Calculated properties

Nb11 Ta1, (001) slab, ~15 Å thick, outermost Nb replaced by Cr by HSE06 (remark: doubtful) → E_vac − E_F 3.84 eV
Al1 As1 Ca2 Ge1(010) surface in P21/m, thickness t = 16.9 Å by PBEsol+D3(BJ) (remark: doubtful: it includes the strain energy of another functional's geometry) → surface formation energy 1.15 J/m^2
Mo1 Pt5(10-10) surface in P-62m, thickness t = 16.6 Å by HSE06 → DOS near E_F (about ±0.2 eV) 0.835 states/eV per atom
Se6 Sn2 Ta1 in R-3 by SCAN+rVV10 → volume 26.1 A^3/atom
WC-type ruthenium monoboride(11-20) surface, thickness t = 5.7 Å by r2SCAN → E_vac − E_F 4.22 eV
wurtzite-stannite CZTS, substitutional Cl impurity at the S site (site 3 of 3), substituted fraction x = 1/16 by LDA → total magnetic moment per cell 0.950 μ_B, largest local magnetic moment (spin contribution) 0.262 μ_B
Cr3 Se8 in R-3, neutral vacancy on the Se sublattice (4-fold site), supercell of 33 atoms, under selenium-rich conditions by PBEsol → defect formation energy 2.41 eV
LaRhNiSi2 in P4/nmm by MACE-MPA-0 (machine-learned potential) → lowest zone-centre optic mode frequency (negative when imaginary) 79.23 cm⁻¹
Ir3 Ni1, (100) slab, ~8 Å thick, outermost Ir replaced by Ru by HSE06 → DOS near E_F (about ±0.2 eV) 1.008 states/eV per atom
titanium monosulfide in P-6m2, substitutional N impurity at the S site, substituted fraction x = 1/18 by LDA (remark: doubtful: it includes the strain energy of another functional's geometry) → substitution energy E_sub 1.13 eV
ordered W0.5Mo1.5N in P-4m2, neutral vacancy on the Mo sublattice (site 2 of 3), 24-atom host supercell by r2SCAN → DOS near E_F (about ±0.4 eV) 0.513 states/eV per atom
Mo1 Nb1 W5 in Cm by r2SCAN → DOS near E_F (about ±0.4 eV) 0.395 states/eV per atom, alloy formation enthalpy from the R-3m parent compounds NbMo6 and NbW6 -1.967 meV/atom
Sr3Ga2As4 in C2/m, Cd substituting for Ga, 1 in 6 by PBEsol → substitution energy E_sub 0.28 eV
Mg4Pt2Ag in R-3m, Ni substituting for Ag, 1 in 4 by LDA → DOS near E_F (about ±0.4 eV) 0.355 states/eV per atom
TiNi2CuAl2 in Amm2 by HISS → theoretical band gap E_g 0.00 eV
Cd3 Mg1 Se1 Te3 in P3m1, neutral interstitial F atom, relative to the pure elements, supercell of 32 atoms by LDA (remark: doubtful: it includes the strain energy of another functional's geometry) → defect formation energy -3.15 eV
ordered WS1.5Te0.5, two-dimensional structure by WC (remark: doubtful) → conduction band minimum below the vacuum level 4.23 eV
In1 Pd1 in Pm-3m, substitutional Co impurity at the Pd site, substituted fraction x = 1/16 by r2SCAN → length of lattice vector a 3.262 Å, mean dopant–neighbour distance over the 8 closest atoms 2.805 Å, relative change in volume per atom -0.467 %
La1 N2 in C2/c by r2SCAN → theoretical band gap E_g 0.00 eV
Cu1 Hf4 Zn1 in P4/mmm by r2SCAN → length of lattice vector a 3.176 Å, lattice constant c 11.27 Å
NbPtGe in P-6m2 by r2SCAN → length of lattice vector a 4.331 Å, lattice constant c 2.949 Å
M'-dysprosium tantalate by EV93 (remark: not the ground state) → largest local magnetic moment (spin contribution) 4.835 μ_B
Ir1 Mn3 in Pm-3m, neutral interstitial C atom, 32-atom host supercell by mBEEF → DOS near E_F (about ±0.4 eV) 0.844 states/eV per atom, near-E_F spin polarization -25.56 %, total magnetic moment per cell 98.4 μ_B, largest local magnetic moment (spin contribution) 4.029 μ_B
LaAuAs in P3m1, neutral La vacancy, 27-atom cell by r2SCAN → mean outward relaxation of the nearest neighbours around the defect 0.054 Å, max. displacement of host atoms 0.175 Å